Simulation summary

## monoclinic Lu<sub>6</sub>Sr<sub>2</sub>O<sub>11</sub> (space group No. 12)
r²SCAN results
volume per atom: 13.9 Å3/atom